{"formula": "ordered Si0.25Ge0.75O2", "sg": "Immm", "case": "under biaxial strain of +1.5% in the (001) plane", "xc": "PBE+D3(BJ)", "total energy per atom referenced to zero strain [meV/atom]": 8.078, "⟨σ∥⟩ (tension positive) [GPa]": 8.997}